* N-doped Rh Σ5 (210)[001] symmetric tilt grain boundary (fcc), one solute per 0.81 nm² of boundary area: r²SCAN (remark: not checked against measurements; the host has moments that may be an artifact) solute energy at the most stable free-surface site on either side of the fracture, relative to interstitial solution in bulk Rh (negative = segregates) -2.37 eV